CuK<sub>3</sub>C<sub>4</sub>N<sub>4</sub> [R3c, rhombohedral]
functional: PBEsol+DMFT
largest lasting magnetic moment of any d shell in the paramagnetic regime: 0.006 Bohr magnetons
largest unscreened (instantaneous) d-shell local moment: 0.434 Bohr magnetons

W3VS5Se3 [P3m1], neutral H interstitial, 36-atom cell
functional: PBEsol+DMFT
largest lasting magnetic moment of any d shell in the paramagnetic regime: 0.322 Bohr magnetons
largest unscreened (instantaneous) d-shell local moment: 1.793 Bohr magnetons

2H-barium nickel trioxide [P6<sub>3</sub>/mmc, hexagonal], Rh replacing Ni, substituted fraction x = 1/6
functional: PBEsol+DMFT
largest lasting magnetic moment of any d shell in the paramagnetic regime: 0.682 Bohr magnetons
largest unscreened (instantaneous) d-shell local moment: 1.406 Bohr magnetons

FeNbGe2 [P4/nmm], (100) surface, 5.4 Å film
functional: PBEsol+DMFT
largest lasting magnetic moment of any d shell in the paramagnetic regime: 1.725 Bohr magnetons
largest unscreened (instantaneous) d-shell local moment: 2.304 Bohr magnetons
mass enhancement factor: 3.319

Zn3V2O8 [Cmce], Cd substituting for Zn (site 1 of 2), 1 in 6
functional: PBEsol+DMFT
largest lasting magnetic moment of any d shell in the paramagnetic regime: 0.042 Bohr magnetons
largest unscreened (instantaneous) d-shell local moment: 1.477 Bohr magnetons

MoTaS<sub>4</sub> [Pmma, orthorhombic], sheet, 1 ML
functional: PBEsol+DMFT
largest lasting magnetic moment of any d shell in the paramagnetic regime: 0.141 Bohr magnetons
largest unscreened (instantaneous) d-shell local moment: 1.748 Bohr magnetons
mass enhancement factor: 1.068

NaCrSe2 [R3m], Cl substituting for Se (site 2 of 2), 1 in 14
functional: PBEsol+DMFT
largest lasting magnetic moment of any d shell in the paramagnetic regime: 3.558 Bohr magnetons
largest unscreened (instantaneous) d-shell local moment: 3.716 Bohr magnetons

MnIr<sub>2</sub>Te<sub>6</sub>(010) surface [C2/m, monoclinic], 5.9 Å thick
functional: PBEsol+DMFT
largest lasting magnetic moment of any d shell in the paramagnetic regime: 3.914 Bohr magnetons
largest unscreened (instantaneous) d-shell local moment: 4.009 Bohr magnetons